DFT results

InAlAs2 in P3m1, -2% biaxial strain in the (11-20) plane / HSE06 / strain perpendicular to the (11$\bar{2}$0) plane 1.487 %
FeSnPb$_2$O$_6$ in R$\bar{3}$, R-3 order with 0% unlike pairs / HSEsol / largest atomic spin magnetic moment 3.724 μ_B
Li$_2$HgSiSSe$_3$ in Cm, Cm order with 50% unlike pairs / r2SCAN / E$_{form}$ -0.88 eV atom⁻¹
MgZnO$_2$ in P3m1 / LDA / relative energy vs. the Pna21 polymorph 1.00 meV atom⁻¹
La3Zn2Hg4 in C2/m / PBEsol / volume 24.1 Å^3/atom
Ag$_2$CuAu$_9$ in C2/m / PET-OMat-S (machine-learned potential) / bulk modulus B 124 GPa
BaSrIn4O8 in P-31m / SG4 / electron band mass 0.26 m0
W$_3$MoSi$_2$ in Fmm2, +2% uniaxial strain along [100] / MS2 / D(E) averaged from about 0.2 eV below to about 0.2 eV above E$_F$ 0.623 states/eV per atom
zirconium trisulfide in Cmcm / TPSS / electron band mass 0.72 m0
Ta$_2$VN$_3$ in P$\bar{6}$ / PET-OMat-S (machine-learned potential) / volume 10.8 Å^3/atom
CdHg$_2$S$_2$Se in Cmc2$_1$ / PBEsol / volume 26.4 Å^3/atom
Mn in P63/mmc / PBEsol / D(E) averaged from about 0.2 eV below to about 0.2 eV above E$_F$ 1.319 states/eV per atom
TiCuB in P-3m1, +3% biaxial strain in the (0001) plane / r2SCAN (remark: doubtful: the average over energy may be far from the value at the Fermi level itself, and can even change the other way) / D(E) averaged from about 0.2 eV below to about 0.2 eV above E$_F$ 0.399 states/eV per atom
LaHf in Pm$\bar{3}$m / HSE06 / c$_{11}$ 28.60 GPa / c$_{12}$ 61.25 GPa / c$_{44}$ 42.19 GPa
NpRh$_2$Ge$_2$ in I4/mmm / r2SCAN / D(E) averaged from about 0.2 eV below to about 0.2 eV above E$_F$ 0.500 states/eV per atom / spin polarization around the Fermi energy 17.77 % / largest atomic spin magnetic moment 3.959 μ_B
Re$_5$Si in Cmmm / AM05 / E$_{form}$ 0.10 eV atom⁻¹